DFT results

Calculations on the band of the Si-H stretch of SiH2 bonded to two Si (the higher in wavenumber of 2 such; one mode per cell) at the reacting site before the step H* + H* → H2(g) (with both atoms from the first of two neighbouring top atoms that aren't dimerised (SiH-H and GeH-H); each site atom also has an outer H) on (2×1) phase of H-covered Si(001) (cell area 2.4 nm²) with rev-vdW-DF2 yield a harmonic wavenumber of 2127 cm-1. With rev-vdW-DF2, we obtain for the band of the antisymmetric deformation of CH3 bonded to O (4 modes per cell) at the reacting site after the step O-H* + SiPh(OMe)3 → O-SiPh(OMe)2* + MeOH on OH-terminated amorphous SiO2 (4.1 OH nm⁻²) (cell area 1.5 nm²) (remark: such values missed their lab check in r2SCAN+rVV10; one small patch, and a learned potential made the glass; the product may have lower forms) a harmonic wavenumber (intensity-weighted mean) of 1446 cm-1. With r²SCAN, we obtain for C incorporated on the As sublattice in GaAs (charge -1, Td symmetry, local vibrational mode: the only one, 3-fold degenerate) a harmonic wavenumber of 561 cm-1, a harmonic wavenumber (64-site cell, one k-point) of 564 cm-1 and a harmonic wavenumber (¹³C in place of ¹²C at the defect's C) of 540 cm-1. Calculations on a pair made of a H interstitial and As incorporated on the N sublattice in GaN (charge -1, Cs symmetry, local vibrational mode: the 2nd highest of 3) with PBEsol at r2SCAN's lattice yield a harmonic wavenumber of 1296 cm-1. Calculations on gaseous InHBr2⁺ (doublet, cation of: dibromohydridoindium) with ωB97X-D3(BJ) yield a harmonic wavenumber (mode 1 of 6 in ascending order) of 136 cm-1, a harmonic wavenumber (mode 2 of 6 in ascending order) of 159 cm-1, a harmonic wavenumber (mode 3 of 6 in ascending order) of 281 cm-1, a harmonic wavenumber (mode 4 of 6 in ascending order) of 393 cm-1, a harmonic wavenumber (mode 5 of 6 in ascending order) of 397 cm-1 and a harmonic wavenumber (mode 6 of 6 in ascending order) of 2044 cm-1. Calculations on a pair made of the O self-interstitial and the O self-interstitial in c-In2O3 (charge 0, C1 symmetry, local vibrational mode: the 2nd highest of 2, mainly a stretch of O-O) with r²SCAN (remark: its lab check passed, but had no case like this) yield a harmonic wavenumber of 920 cm-1, a harmonic wavenumber (¹⁸O in place of ¹⁶O at both of the defect's O) of 895 cm-1 and a harmonic wavenumber (¹⁸O in place of ¹⁶O at an O 1.49 Å from the defect's O) of 894 cm-1. Calculations on the band of the symmetric Si-H stretch of SiH3 bonded to Si (2 modes per cell) at the reacting site after the step Si2H6(g) → SiH3* + SiH3* (at the two atoms of one dimer (bare Si and bare Si)) on (2×1)-reconstructed Si0.25Ge0.75(001) surface terminated with hydrogen except at the reaction site (cell area 2.5 nm²) with GGA-PBEsol (remark: the product may have lower forms) yield a harmonic wavenumber (intensity-weighted mean) of 2123 cm-1. With RPBE at r2SCAN's lattice, we obtain for a pair made of a N interstitial and Si incorporated on the Hf sublattice in monoclinic HfO2 (P2_1/c) (charge +2, C1 symmetry, local vibrational mode: the highest of 4) (remark: its lab check passed, but had no case like this) a harmonic wavenumber of 1292 cm-1. Calculations on the band of the antisymmetric N-H stretch of NH2 bonded to Si (one mode per cell) at the reacting site before the step N-HfCl3* + NH3 → N-HfCl2(NH2)* + HCl (earlier: HfCl4 binds at N-H and loses Cl as HCl) on β-Si3N4(0001) functionalized with NH2 at 6.0/nm² and NH at 6.0/nm² (cell area 1.5 nm²) with r2SCAN+rVV10 (remark: such values missed their lab check in r2SCAN+rVV10) yield a harmonic wavenumber of 3641 cm-1, an anharmonic wavenumber (Morse estimate) of 3483 cm-1 and a harmonic wavenumber with D in place of H of 2684 cm-1. With GGA-PBEsol, we obtain for the band of the antisymmetric Hf-N stretch of N bonded to two C and Hf (mixed with the rock of CH3 bonded to N; 2 modes per cell) at the reacting site after the step Si-H* + Hf(NMe2)4 → Si-Hf(NMe2)3* + HNMe2 on Si0.5Ge0.5(100)-(2×1):H (one H bonded to each dimer atom) (cell area 1.2 nm²) (remark: one random arrangement of the alloy; the product may have lower forms) a harmonic wavenumber (intensity-weighted mean) of 529 cm-1. With r²SCAN, we obtain for a pair made of a H interstitial and Sc incorporated on the Al sublattice in AlN (charge +1, Cs symmetry, local vibrational mode: the 3rd highest of 3, a bend or wag of H across its bond to N) a harmonic wavenumber of 979 cm-1. With rev-vdW-DF2, we obtain for the band of the O-H stretch of hydrogen-bonded OH bonded to two Al and Mo (the higher in wavenumber of 2 such; one mode per cell) at the reacting site after the step O-H* + MoOCl4 → O-MoOCl3* + HCl on surface-hydroxylated α-Al2O3(0001) with bridge-bonded OH at an areal density of 15.3 nm⁻² (cell area 1.4 nm²) (remark: such values missed their lab check in r2SCAN+rVV10; the product may have lower forms) a harmonic wavenumber of 3389 cm-1. Calculations on Si incorporated on the Y sublattice in cubic Y2O3 (charge +1, C2 symmetry, local vibrational mode: the 3rd highest of 4) with HSE06 at r2SCAN's lattice (remark: its lab check passed, but had no case like this) yield a harmonic wavenumber of 765 cm-1. Calculations on the band of the scissor of SiH2 bonded to two Ge (one mode per cell) at the reacting site before the step Cl* + H* → HCl(g) (with both atoms from the first of two neighbouring top atoms that aren't dimerised (SiH-Cl and SiH-H); each site atom also has an outer H) on otherwise H-covered Ge(001)-2×1, with its top layer of Si (cell area 2.6 nm²) with GGA-PBEsol yield a harmonic wavenumber of 849 cm-1. With r²SCAN, we obtain for a pair made of a H interstitial and C incorporated on the O sublattice in monoclinic HfZrO4 (Pc) (polar orthorhombic phase, Hf and Zr in alternate (001) planes, charge -3, at a 4-fold site of O, C1 symmetry, local vibrational mode: the 4th highest of 4) (remark: its lab check passed, but had no case like this; the structure may be metastable in r2SCAN; may lie within the host's longitudinal optical band) a harmonic wavenumber of 830 cm-1 and a harmonic wavenumber (¹³C in place of ¹²C at the defect's C) of 806 cm-1. Calculations on a pair made of a N interstitial and the C self-interstitial in 4H-SiC (P6_3mc) (4H polytype, charge -1, C1 symmetry, local vibrational mode: the 2nd highest of 7, shared by the defect's N and C) with PBEsol at r2SCAN's lattice yield a harmonic wavenumber of 1239 cm-1. Calculations on gaseous H2S2⁺ (doublet, cation of: disulfane) with ωB97X-D3(BJ) yield a harmonic wavenumber (mode 1 of 6 in ascending order) of 519 cm-1, a harmonic wavenumber (mode 2 of 6 in ascending order) of 652 cm-1, a harmonic wavenumber (mode 3 of 6 in ascending order) of 808 cm-1, a harmonic wavenumber (mode 4 of 6 in ascending order) of 1078 cm-1, a harmonic wavenumber (mode 5 of 6 in ascending order) of 2682 cm-1 and a harmonic wavenumber (mode 6 of 6 in ascending order) of 2686 cm-1. Calculations on a pair made of Ti incorporated on the Mo sublattice and C incorporated on the S sublattice in 2H-MoS2 (P6_3/mmc) (2H polytype, at the measured lattice, charge -1, Cs symmetry, local vibrational mode: the 2nd highest of 3) with HSE yield a harmonic wavenumber of 631 cm-1. Calculations on gaseous InOCl (name: chlorooxoindium) with ωB97X-D3(BJ) yield a harmonic wavenumber (mode 1 of 4 in ascending order) of 135 cm-1, a harmonic wavenumber (mode 2 of 4 in ascending order) of 135 cm-1, a harmonic wavenumber (mode 3 of 4 in ascending order) of 404 cm-1 and a harmonic wavenumber (mode 4 of 4 in ascending order) of 828 cm-1. With r²SCAN, we obtain for a pair made of a H interstitial and Si incorporated on the Zr sublattice in m-ZrO2 (charge -1, C1 symmetry, local vibrational mode: the 6th highest of 6, mainly a stretch of O-Si) (remark: its lab check passed, but had no case like this; may lie within the host's longitudinal optical band) a harmonic wavenumber of 848 cm-1, a harmonic wavenumber (³⁰Si in place of ²⁸Si at the defect's Si) of 840 cm-1 and a harmonic wavenumber (¹⁸O in place of ¹⁶O at an O 1.66 Å from the defect's Si) of 822 cm-1.